DFT results

At the DFT-HSE06 level, an O vacancy with 2 Al in place of Hf and Zr beside it near the interface of orthorhombic Hf0.5Zr0.5O2(100) on amorphous SiO2 (at a depth of 0.3 Å in orthorhombic Hf0.5Zr0.5O2, measured from interface 1) (remark: one site in one model; a hybrid's energy for a metal is a doubtful reference; not checked against measurements) shows a passivation reaction energy (negative if exothermic) exchanging atoms with fcc Al, hcp Hf and hcp Zr (Fermi level at mid-gap of orthorhombic Hf0.5Zr0.5O2) of 4.53 eV.